- tin arsenide (I4mm, tetragonal): PBEsol electron-phonon resistivity at 300 K 9.7 uOhm cm [experimental value: SnAs (Fm-3m): resistivity 50 μΩ cm (298 K)]
- CaCuO2 (P4/mmm), -1% biaxial strain in the (100) plane: PBEsol electron-phonon mass enhancement parameter λ 0.110, mean free path of electrons at 300 K 31.21 nm